Computed values

crystal  system  theory  remark  d(Ru_mol···H_inh), shortest [Å]  vertical position of the precursor's Ru atom relative to the topmost non-hydrogen atom of the unperturbed layer, positive above [Å]  adsorbate net charge from Bader analysis [e]
a-Si₃N₄ with 4.3 NH₂/nm² and 4.3 NH/nm²  RuO4 adsorbed on a full inhibitor layer of pivalic acid (bound by tBuCOOH + NH2* → C5H9O2* + NH3; 3.4 per nm²), 1.16 nm² surface unit cell  r²SCAN+rVV10  its electronic state is in doubt; one patch of a glass that a learned potential made; the slab has a lower form  3.11  1.7  -0.13
bare Mo(110)  bis(ethylcyclopentadienyl)ruthenium adsorbed on a full inhibitor layer of 3-hexyne (bound by hexyne → C6H9* + ½ H2; 3.3 per nm²), 1.54 nm² cell  r²SCAN+rVV10  -  3.15  3.1  0.00
bare TiN(100)  (2,4-dimethylpentadienyl)(ethylcyclopentadienyl)ruthenium adsorbed on a full inhibitor layer of acetic acid (bound by AcOH → C2H3O2* + ½ H2; 5.6 per nm²), 1.78 nm² cell  r²SCAN+rVV10  its electronic state is in doubt  2.88  2.7  0.02
hydroxylated m-ZrO₂(1̄11) with 4.5 × 10¹⁴ bridging OH/cm²  bis(ethylcyclopentadienyl)ruthenium adsorbed on a full inhibitor layer of 3-hexyne (bound by hexyne + H* → C6H11*; 3.0 per nm²), less one molecule per cell,, 1.33 nm² surface unit cell  r²SCAN+rVV10  the reference layer relaxed to a lower form  2.97  0.7  0.03
bare Ru(0001)  (2,4-dimethylpentadienyl)(ethylcyclopentadienyl)ruthenium adsorbed on a full inhibitor layer of (dimethylamino)trimethylsilane (bound by SiMe3(NMe2) → SiC5H14N* + ½ H2; 1.9 per nm²), 1.57 nm² cell  r²SCAN+rVV10  -  3.11  2.6  0.01
amorphous Al₂O₃ surface bearing 7.2 OH groups per nm²  bis(ethylcyclopentadienyl)ruthenium adsorbed on a full inhibitor layer of ethanol (bound by EtOH + OH* → C2H5O* + H2O; 5.4 per nm²), 1.11 nm² surface unit cell  r²SCAN+rVV10  one patch of a glass that a learned potential made; the slab has a lower form  3.01  1.4  0.03
Cu (111), bare  bis(ethylcyclopentadienyl)ruthenium adsorbed on a full inhibitor layer of 3-hexyne (bound by hexyne → C6H9* + ½ H2; 2.7 per nm²), 1.48 nm² surface unit cell  r²SCAN+rVV10  -  2.91  2.3  0.02